formula & space group & system & theory & theoretical band gap [eV] \\
\hline
Cu3In & P63/mmc & - & TM & 0.00 \\
ScHfZn2 & Fm-3m & (110) surface, 6.9 Å film & HISS & 0.00 \\
Sc4FeGa3 & P4/mmm & (110) slab, 4.5 Å film & r²SCAN & 0.00 \\
SrMgAu2Ge2 & P-3m1 & - & TM & 0.00 \\
MnCu2Ga3 & P4/mmm & - & HSE06 & 0.00 \\
Sc2Te3 & Fddd & (100) slab, 4.1 Å film & HSE06 & 1.60 \\
Ga2AlP2Sb & Imm2 & (010) slab, 12.0 Å film & HSE06 & 0.93 \\
RbK2Bi & P-6m2 & (11-20) slab, 15.4 Å film & r²SCAN+D4 & 0.17 \\
PdAgO2 & P2/m & - & HSE06 & 1.20 \\
Ti2Pd2AlSb & I-42d & (110) slab, 4.3 Å film & r²SCAN & 0.00 \\
CuSn2 & Fm-3m & (111) surface, 11.1 Å film & PBEsol & 0.00 \\
Sn2TeS6 & P-31m & sheet, 1 layer & HSE12s & 1.71 \\